Simulation summary

| compound | space group | system | functional | remark | result |
|---|---|---|---|---|---|
| SrPdO3 | C2/m | - | LDA | doubtful: it includes the strain energy of another functional's geometry | formation enthalpy -1.7 eV per atom |
| NaSnCl3 | R3c | - | PET-MAD-S 1.6 (machine-learned potential) | - | formation enthalpy -1.5 eV per atom |
| TiNi5 | Cmmm | - | MN12-L | - | D(E) averaged from about 0.2 eV below to about 0.2 eV above E_F 1.002 states/eV per atom |
| CdZn4Se3Te2 | Imm2 | - | PBEsol | - | lowest zone-centre optic mode frequency (negative when imaginary) 35.14 cm^-1 |
| MoNb2Ru3 | P4/mmm | - | PET-OMat-S (machine-learned potential) | - | VRH shear modulus G 55.33 GPa; polycrystalline Young's modulus (Hill) 153.9 GPa; elastic stiffness coefficient c11 324.2 GPa; elastic stiffness coefficient c12 175.3 GPa; elastic stiffness coefficient c13 193.9 GPa; elastic stiffness coefficient c33 331.8 GPa |
| Pb4CdSnTe6 | P-3m1 | - | HSE06 | - | atomic volume 33 Å3/atom |
| HfTaNbC3 | Imm2 | - | r2SCAN | - | atomic volume 12 Å3/atom |
| BiRhCl6 | C2 | - | LDA | doubtful: it includes the strain energy of another functional's geometry | formation enthalpy -1.0 eV per atom |
| HfZrInN | P-3m1 | - | HSE06 | - | formation enthalpy -1.1 eV per atom |
| NiAu2CuSn2 | Immm | - | r2SCAN | - | maximum distance from Au to its first-shell neighbors 2.889 Å |
| Hf3Sn2S5Se5 | P3m1 | - | r²SCAN+D3(BJ) | without LO-TO splitting | top zone-centre optical mode 339 cm^-1 |
| HfIrPtNi | Pmmm | at the lattice parameters of TiIrPtNi | r²SCAN+rVV10 | - | net spin moment 0.1 μB per atom |
| AuInS2 | R-3m | - | PBEsol on HSE06 bands with spin–orbit coupling | - | 300 K electron mobility averaged over x, y and z 291.1 cm²/(V s); basal-plane electron mobility at 300 K 213.3 cm²/(V s); μ_n (∥ c, T = 300 K) 446.8 cm²/(V s); hole mobility at 300 K averaged over x, y and z 30.09 cm²/(V s); basal-plane hole mobility at 300 K 21.50 cm²/(V s); out-of-plane (c-axis) hole mobility at 300 K 47.27 cm²/(V s) |
| FeCo2Al4 | I4/mmm | - | optB88-vdW | - | atomic volume 13 Å3/atom |
| MgCd3S3Se | P3m1 | ε_biax = -2.4% in the (0001) plane | WC | - | ΔE vs. the undeformed cell 7.999 meV atom⁻¹; ⟨σ_∥⟩ (tension positive) -2.137 GPa |
| NiTaP2 | P63/mmc | - | SevenNet-l3i5 (machine-learned potential) | - | elastic stiffness coefficient c44 121.1 GPa; Poisson's ratio (Voigt–Reuss–Hill average) 0.303; longitudinal sound speed in the polycrystalline material 5.825 km/s; transverse wave speed c_T in a polycrystalline solid 3.094 km/s; Debye characteristic temperature from elastic data 425.8 K |
| ZrAl2Mn3 | P4/mmm | - | HSE06 | - | elastic stiffness coefficient c13 71.45 GPa; elastic stiffness coefficient c33 96.98 GPa; elastic stiffness coefficient c44 94.91 GPa; maximum site-projected spin moment 4.219 μ_B; Poisson's ratio (Voigt–Reuss–Hill average) 0.243 |
| Cd2La3In | P4/mmm | - | r2SCAN | - | atomic volume 31 Å3/atom |
| Cu2CdSnSSe3 | Cm | [010] axis strained by +3%, remaining dimensions unchanged | LDA | - | ΔE vs. the undeformed cell 6.688 meV atom⁻¹; longitudinal stress in uniaxial tension (+) or compression (−) 3.306 GPa |
| Li2GeSe3 | Imm2 | biaxially strained by +2% in the (001) plane, cell otherwise fixed | r2SCAN | - | lowest zone-centre optic mode frequency (negative when imaginary) 56.73 cm^-1 |
| CaLaPt4 | Immm | - | r2SCAN | - | atomic volume 22 Å3/atom |
| Sr2ZnO3 | Immm | - | MACE-MPA-0 (machine-learned potential) | - | formation enthalpy -2.4 eV per atom |
| MgHg3SeTe3 | Amm2 | - | r2SCAN | - | bulk modulus B_0 41 GPa |
| HfSe2 | Pca21 | - | LDA | - | atomic volume 22 Å3/atom |